Yttrium incorporated on the hafnium sublattice paired with tantalum incorporated on the hafnium sublattice (Y$_\text{Hf}$–Ta$_\text{Hf}$) in baddeleyite-type hafnium oxide (most stable geometry for each charge state) was studied in DD-r²SCAN (remark: not checked against measurements), where its E(0/+) - E$_{VBM}$ equals 0.78 eV, its pressure coefficient of the (+1/0) transition level relative to the valence band maximum equals 2 meV/GPa and its pressure coefficient of E$_C$ − ε(+1/0) equals 6 meV/GPa.
Within HSE06, sodium incorporated on the silicon sublattice (Na$_\text{Si}$) in zircon (ZrSiO$_4$) (remark: a charge may not be stable; the host's gap may be too narrow) is found to have an E(2+/3+) - E$_{VBM}$ of 1.07 eV, an E$_{CBM}$ - E(2+/3+) of 5.39 eV, an E(+/2+) - E$_{VBM}$ of 1.25 eV and an E$_{CBM}$ - E(+/2+) of 5.21 eV.